r2SCAN+rVV10 run on NaEu2Se3 [Immm] finished: electrons per atom (filled shells, Eu 5d) = 1.6, electrons per atom (filled shells, Eu 4f) = 6.6, band centre from the Fermi level (filled shells, Eu 4f) = -0.54 eV, electrons per atom (filled shells, Se 4p) = 4.7, band centre from the Fermi level (filled shells, Se 4p) = -2.02 eV
r2SCAN meta-GGA run on Ac2InO6Rb3 [C2/m] finished: volume = 19.3 Å³ per atom
r2SCAN + SOC run on Mg2PbRb4Sn [Amm2] finished: valence spin splitting = 7 meV, valence spin splitting coefficient α = 0.20 eV Å, conduction spin splitting = 10 meV, conduction spin splitting coefficient α = 0.52 eV Å
HSE06 hybrid DFT run on K4Pa3SnO12 [Im-3m] finished: computed band gap = 0.00 eV
r2SCAN meta-GGA run on Ga3InRh [P1] finished: reflectance (450 nm) = 58 %, reflectance (550 nm) = 60 %, reflectance (633 nm) = 62 %, reflectance (650 nm) = 62 %
r2SCAN meta-GGA run on CK3O7PSr [P21/m] finished: electron mass (along b) = 0.52 m_e, electron mass (along a) = 0.66 m_e, electron mass (along c) = 0.81 m_e
r2SCAN+U run on Ba3Mo2O9Sc [Cm] finished: nearest neighbours (Mo–O) = 1.91 Å, nearest neighbours (Sc–O) = 2.02 Å, nearest neighbours (Ba–O) = 2.86 Å
r2SCAN meta-GGA run on LaRh2Sn4 [Pnma] finished: plasma frequency = 2.74 eV, rms Fermi velocity = 4.41 ×10⁵ m/s, resistivity times mean free path = 31.5 ×10⁻¹⁶ Ω m², lowest plasma frequency = 1.49 eV, highest plasma frequency = 4.00 eV, resistivity times mean free path along best axis = 15.9 ×10⁻¹⁶ Ω m²
r2SCAN meta-GGA run on Th2MgRuTl [P21/m] finished: plasma frequency = 2.74 eV, rms Fermi velocity = 3.60 ×10⁵ m/s, resistivity times mean free path = 25.7 ×10⁻¹⁶ Ω m², lowest plasma frequency = 1.86 eV, highest plasma frequency = 3.60 eV, resistivity times mean free path along best axis = 16.1 ×10⁻¹⁶ Ω m²
r2SCAN meta-GGA run on Ni3Pt2 [Pm] finished: states at the Fermi level per eV per atom of its element (Ni 3d) = 0.74, states at the Fermi level per eV per atom of its element (Pt 5d) = 0.42
r2SCAN meta-GGA run on InMgNbRu [F-43m] finished: electrons per atom (filled shells, Nb 4d) = 4.5, band centre from the valence band top (filled shells, Nb 4d) = -1.99 eV, electrons per atom (filled shells, Ru 4d) = 7.4, band centre from the valence band top (filled shells, Ru 4d) = -2.14 eV, electrons per atom (filled shells, In 5s) = 1.1, band centre from the valence band top (filled shells, In 5s) = -6.73 eV
r2SCAN meta-GGA run on EuAg2 [Imma] finished: computed band gap = 0.00 eV